{"compound": "Bi2NiTeO8", "space_group": "Cmmm", "method": "r2SCAN+U", "incompressibility [GPa]": 151}
{"compound": "SrMg4ZnIn2", "space_group": "R-3m, No. 166", "method": "r2SCAN", "incompressibility [GPa]": 35}
{"compound": "Ca3AuN", "space_group": "Pm-3m", "method": "r2SCAN", "incompressibility [GPa]": 60}
{"compound": "Ba2CuZn6Al", "space_group": "R-3m, No. 166", "method": "r2SCAN", "incompressibility [GPa]": 55}
{"compound": "Y8NiPd2", "space_group": "C2/m, No. 12", "method": "r2SCAN", "incompressibility [GPa]": 56}
{"compound": "La4AgAuN", "space_group": "Cmcm, No. 63", "method": "r2SCAN", "incompressibility [GPa]": 63}
{"compound": "sodalite-type Cd4Al6O12S", "method": "r2SCAN", "incompressibility [GPa]": 108}
{"compound": "SrAu2Se2", "space_group": "I4_1/amd, No. 141", "method": "r2SCAN+rVV10", "incompressibility [GPa]": 40}
{"compound": "hexagonal BaBr2", "method": "r2SCAN+rVV10", "incompressibility [GPa]": 33, "measured": "BaBr2 (Pnma): bulk modulus = 38.6 GPa"}
{"compound": "NbMnB3", "space_group": "Cmcm, No. 63", "method": "r2SCAN", "incompressibility [GPa]": 258}
{"compound": "Sr2Mg2As3", "space_group": "C2/m, No. 12", "method": "r2SCAN+rVV10", "incompressibility [GPa]": 50}
{"compound": "La4RhPt3", "space_group": "Pmm2, No. 25", "method": "r2SCAN", "incompressibility [GPa]": 88}
{"compound": "Fe2Ni3", "space_group": "C2/m", "method": "r2SCAN", "incompressibility [GPa]": 200}
{"compound": "Ti4SiN3", "space_group": "P6_3/mmc, No. 194", "method": "r2SCAN", "incompressibility [GPa]": 232}
{"compound": "La2Mg3Cu2", "space_group": "C2/m, No. 12", "method": "r2SCAN", "incompressibility [GPa]": 49}
{"compound": "AgMnO4", "space_group": "P2_1/c, No. 14", "method": "r2SCAN", "incompressibility [GPa]": 35}
{"compound": "Zr3TiN", "space_group": "Pm-3m, No. 221", "method": "r2SCAN", "incompressibility [GPa]": 140}
{"compound": "LiMgPdSn-type MnCoNiAl", "method": "r2SCAN", "incompressibility [GPa]": 182}
{"compound": "CaNiGe2O6", "space_group": "C2/c, No. 15", "method": "r2SCAN+U", "incompressibility [GPa]": 114}
{"compound": "SmCoSi", "space_group": "P4/nmm", "method": "r2SCAN", "incompressibility [GPa]": 80}
{"compound": "ZrCo2Sn2", "space_group": "Pmmn, No. 59", "method": "r2SCAN", "incompressibility [GPa]": 125}
{"compound": "Co2Pt3Zn", "space_group": "P4/mmm", "method": "r2SCAN", "incompressibility [GPa]": 218}
{"compound": "Y4P2Se", "space_group": "R-3m, No. 166", "method": "r2SCAN+rVV10", "incompressibility [GPa]": 72}
{"compound": "Mn4ZnAlC2", "space_group": "P-6m2, No. 187", "method": "r2SCAN", "incompressibility [GPa]": 146}
{"compound": "cubic inverse perovskite Sr3GeO", "method": "r2SCAN+rVV10", "incompressibility [GPa]": 53}
{"compound": "Ni2FeS4", "space_group": "Fd-3m, No. 227", "method": "r2SCAN", "incompressibility [GPa]": 89}
{"compound": "W2Mo", "space_group": "P-3m1, No. 164", "method": "r2SCAN", "incompressibility [GPa]": 304}
{"compound": "Mg2Ir3Ge2", "space_group": "R-3m, No. 166", "method": "r2SCAN", "incompressibility [GPa]": 153}
{"compound": "Tl9GdTe6", "space_group": "I4/m", "method": "r2SCAN+rVV10", "incompressibility [GPa]": 30}
{"compound": "TaNb6Pd", "space_group": "I4/mmm, No. 139", "method": "r2SCAN", "incompressibility [GPa]": 186}
{"compound": "Ta4CuGe", "space_group": "I422, No. 97", "method": "r2SCAN", "incompressibility [GPa]": 218}
{"compound": "(NH4)2In2B2P4O16(OH)2", "space_group": "P-1, No. 2", "method": "r2SCAN", "incompressibility [GPa]": 64}